transition-state theory on optB88-vdW//r2SCAN+rVV10 gives bis(ethylbenzene)molybdenum adsorbed on a-HfO2 with an OH site density of 6.7 sites/nm² (lateral cell area 1.19 nm², under 10 Pa of gas) (remark: not checked against measurements; crowded by its periodic images; one patch of a glass that a learned potential made) a log10 of the equilibrium fractional coverage by the intact molecule, ignoring reactions (250 °C) of -0.4.